interstitial H near the interface of SiO2 on 4H-SiC(11-20), 1.8 Å into the amorphous SiO2 from interface 1, bonded to 1 O at charge +1, bonded to 1 O at charge -1 | HSE06 (remark: one site in one model; a metastable level; its rebonding leaves an atom further out short of a bond; the defect moves or rebonds away from this site; the H stays a proton, with its electrons on the stack's own atoms; its depth differs with its charge; this method missed its lab check) | trap energy E<sub>T</sub> − E<sub>V</sub> for the +1/0 transition, with E<sub>V</sub> of 4H-SiC: 2.24 eV | E<sub>CBM</sub> − ε(+1/0) in 4H-SiC: 0.90 eV | +1/0 CTL referenced to the VBM of amorphous SiO<sub>2</sub>: 4.61 eV | E<sub>C</sub> − E<sub>t</sub> (+1/0, a-SiO<sub>2</sub>): 2.87 eV